PET-OMat-S (machine-learned potential) gives In4Pd5Zr [#123] a GH of 25.73 GPa, a VRH Young's modulus of 71.12 GPa, a C11 of 115.9 GPa, a C12 of 95.57 GPa, a C13 of 88.11 GPa and a C33 of 126.9 GPa.
MACE-MPA-0 (machine-learned potential) gives CuNiMg4 [#124] a GH of 22.06 GPa, a VRH Young's modulus of 58.21 GPa, a C11 of 71.20 GPa, a C12 of 53.00 GPa, a C13 of 36.93 GPa and a C33 of 87.17 GPa.
PET-OMat-S (machine-learned potential) predicts that Y3Lu3Ru4Ni2 [I4/mmm] has a GH of 44.88 GPa, a VRH Young's modulus of 117.9 GPa, a maximum zone-centre vibrational frequency of the computational cell of 192.5 1/cm, a ΔE_mix vs. P4/mmm Y3Ru2Ni and P4/mmm Lu3Ru2Ni of 4.864 meV atom⁻¹, a ν_VRH of 0.314 and a polycrystalline longitudinal sound velocity of 4.146 km s⁻¹.
PET-OMat-S (machine-learned potential) gives Zn2CaSrSi2 [#164] a GH of 39.29 GPa, a VRH Young's modulus of 93.80 GPa, a C11 of 136.8 GPa, a C12 of 22.05 GPa, a C13 of 30.10 GPa and a C33 of 56.20 GPa.
MACE-MPA-0 (machine-learned potential) gives AlMoHf6 [#139] a GH of 44.83 GPa, a VRH Young's modulus of 120.2 GPa, a C11 of 178.1 GPa, a C12 of 91.93 GPa, a C13 of 112.9 GPa and a C33 of 143.1 GPa.
PBEsol predicts that AlCrF6 [#148] has a GH of 50.92 GPa, a VRH Young's modulus of 105.9 GPa, a C11 of 93.28 GPa, a C12 of -27.90 GPa, a C13 of 32.17 GPa and a C33 of 136.5 GPa.
MACE-MPA-0 (machine-learned potential) gives Ti2PdNi2 [P4/mbm] a GH of 49.00 GPa, a VRH Young's modulus of 132.1 GPa, a C11 of 212.8 GPa, a C12 of 114.5 GPa, a C13 of 119.6 GPa and a C33 of 177.6 GPa.
PBEsol predicts that In5P2As3 [I-4m2] has a GH of 28.41 GPa, a VRH Young's modulus of 73.56 GPa, a C11 of 103.8 GPa, a C12 of 28.24 GPa, a C13 of 47.22 GPa and a C33 of 83.92 GPa.
PBEsol predicts that RbCsH2Br4 [#97] has a GH of 5.23 GPa, a VRH Young's modulus of 13.63 GPa, a C11 of 18.64 GPa, a C12 of 11.12 GPa, a C13 of 7.59 GPa and a C33 of 15.39 GPa.
MACE-MPA-0 (machine-learned potential) predicts that Cr12SnSi3 [Fm-3] has a GH of 116.4 GPa, a VRH Young's modulus of 297.2 GPa, a maximum zone-centre vibrational frequency of the computational cell of 355.3 1/cm, a ΔE_mix vs. Pm-3n Cr3Si and Pm-3n Cr3Sn of 10.35 meV atom⁻¹, a ν_VRH of 0.277 and a polycrystalline longitudinal sound velocity of 7.233 km s⁻¹.
SevenNet-0+D3(BJ) (machine-learned potential) gives CuC4N3 [#46] (remark: doubtful: it relaxed to a cell whose proportions differ from the given one's by over 8%) a GH of 7.00 GPa, a VRH Young's modulus of 19.24 GPa, a maximum zone-centre vibrational frequency of the computational cell of 2287 1/cm and a ν_VRH of 0.375.
MACE-MPA-0 (machine-learned potential) gives ZnPt2Si2 [#12] a GH of 50.33 GPa, a VRH Young's modulus of 135.7 GPa and a ν_VRH of 0.349.
PBEsol gives MgRb2I4 [#139] a GH of 5.40 GPa, a VRH Young's modulus of 14.35 GPa, a C11 of 27.39 GPa, a C12 of 5.34 GPa, a C13 of 8.47 GPa and a C33 of 27.12 GPa.
MACE-MPA-0+D3(BJ) (machine-learned potential) predicts that ZrS2I2 [C2/m] has a GH of 9.06 GPa, a VRH Young's modulus of 23.24 GPa and a ν_VRH of 0.283.
PET-OMat-S (machine-learned potential) gives Cd3PbSe2Te2 [#38] a GH of 12.09 GPa, a VRH Young's modulus of 32.16 GPa, a ν_VRH of 0.330, a polycrystalline longitudinal sound velocity of 2.844 km s⁻¹, a polycrystalline shear wave velocity of 1.433 km s⁻¹ and a Debye temperature from elastic constants of 148.0 K.
PBEsol gives Hg2CdS2Se [#36] a GH of 15.26 GPa, a VRH Young's modulus of 42.04 GPa, a ν_VRH of 0.377, a polycrystalline longitudinal sound velocity of 3.341 km s⁻¹, a polycrystalline shear wave velocity of 1.485 km s⁻¹ and a Debye temperature from elastic constants of 167.8 K.
HSE06 predicts that SnTiPb2O6 [#123] has a GH of 96.97 GPa, a VRH Young's modulus of 247.4 GPa, a C11 of 318.1 GPa, a C12 of 118.3 GPa, a C13 of 119.5 GPa and a C33 of 302.4 GPa.
SevenNet-0 (machine-learned potential) predicts that Ca10N4SeS3 [P1] has a GH of 29.00 GPa, a VRH Young's modulus of 74.67 GPa, a maximum zone-centre vibrational frequency of the computational cell of 448.1 1/cm, a ΔE_mix vs. C2/m Ca5N2Se2 and C2/m Ca5N2S2 of 1.218 meV atom⁻¹, a ν_VRH of 0.287 and a polycrystalline longitudinal sound velocity of 5.977 km s⁻¹.
PBEsol gives Pt3Cs2S4 [#69] a GH of 9.71 GPa, a VRH Young's modulus of 25.75 GPa, a ν_VRH of 0.327, a polycrystalline longitudinal sound velocity of 2.346 km s⁻¹, a polycrystalline shear wave velocity of 1.191 km s⁻¹ and a Debye temperature from elastic constants of 133.5 K.
MACE-MPA-0 (machine-learned potential) predicts that Ni2TiSi2 [#129] has a GH of 55.75 GPa, a VRH Young's modulus of 149.2 GPa, a C11 of 185.2 GPa, a C12 of 138.9 GPa, a C13 of 125.6 GPa and a C33 of 237.6 GPa.
MACE-MPA-0 (machine-learned potential) predicts that NbLiSe3 [#148] has a GH of 11.94 GPa, a VRH Young's modulus of 30.56 GPa, a C11 of 34.88 GPa, a C12 of 10.86 GPa, a C13 of 18.85 GPa and a C33 of 48.28 GPa.
SevenNet-l3i5 (machine-learned potential) gives CuMnO2 [#98] a GH of 20.02 GPa, a VRH Young's modulus of 57.08 GPa, a maximum zone-centre vibrational frequency of the computational cell of 461.7 1/cm and a ν_VRH of 0.426.
HSE06 gives Cs3AgO [P63/mmc] a GH of 2.85 GPa, a VRH Young's modulus of 7.30 GPa, a C11 of 9.42 GPa, a C12 of 3.08 GPa, a C13 of 0.98 GPa and a C33 of 24.12 GPa.
MACE-MPA-0 (machine-learned potential) gives InAl2Ga6Ag3La3 [#22] a GH of 39.15 GPa, a VRH Young's modulus of 99.30 GPa, a maximum zone-centre vibrational frequency of the computational cell of 257.4 1/cm, a ΔE_mix vs. I-4m2 LaAgGa2Al and I-4m2 LaAgGa2In of 1.880 meV atom⁻¹, a ν_VRH of 0.268 and a polycrystalline longitudinal sound velocity of 4.237 km s⁻¹.
PET-OMat-S (machine-learned potential) gives CuCo2Ti2 [#127] a GH of 52.54 GPa, a VRH Young's modulus of 141.5 GPa, a C11 of 206.5 GPa, a C12 of 128.1 GPa, a C13 of 122.7 GPa and a C33 of 221.7 GPa.
PBEsol predicts that MgK2GeS4 [#121] has a GH of 16.15 GPa, a VRH Young's modulus of 40.85 GPa, a C11 of 52.86 GPa, a C12 of 12.35 GPa and a C13 of 10.79 GPa.
PET-MAD-S 1.6 (machine-learned potential) predicts that Al2Ga3InN6 [#157] has a GH of 106.3 GPa, a VRH Young's modulus of 267.9 GPa, a C11 of 342.5 GPa, a C12 of 124.3 GPa, a C13 of 96.50 GPa and a C33 of 355.1 GPa.
PET-OMAD-S (machine-learned potential) gives PtLaBN [#129] a GH of 62.06 GPa, a VRH Young's modulus of 164.4 GPa, a C11 of 249.3 GPa, a C12 of 122.5 GPa, a C13 of 78.85 GPa and a C33 of 349.2 GPa.
SOGGA11 gives chalcopyrite ZnGeAs2 [I-42d] a GH of 30.89 GPa, a VRH Young's modulus of 80.80 GPa, a C11 of 97.44 GPa, a C12 of 55.85 GPa, a C13 of 56.82 GPa and a C33 of 96.33 GPa.
r²SCAN predicts that Ba3GeO [#221] has a GH of 27.87 GPa, a VRH Young's modulus of 68.53 GPa, a C11 of 83.50 GPa, a C12 of 21.55 GPa, a C44 of 25.98 GPa and a ν_VRH of 0.229.
MACE-MPA-0+D3(BJ) (machine-learned potential) gives perovskite YGaO3 [Pnma] a GH of 86.34 GPa, a VRH Young's modulus of 224.7 GPa and a ν_VRH of 0.301.
PET-MAD-S 1.6 (machine-learned potential) gives SnAlMg4 [#123] a GH of 26.17 GPa, a VRH Young's modulus of 65.11 GPa, a C11 of 77.02 GPa, a C12 of 20.85 GPa, a C13 of 28.57 GPa and a C33 of 71.22 GPa.